DFT results

According to DFT-PBEsol, a neutral I vacancy in KMnSbI6 (space group P312) (27-atom cell) has a maximum displacement of a host atom from its unrelaxed position of 1.008 angstrom.
According to DFT-r2SCAN, a neutral Cs interstitial in Cs3H2F (space group P-3m1) (periodic cell with 24 atoms) has a maximum displacement of a host atom from its unrelaxed position of 0.778 angstrom.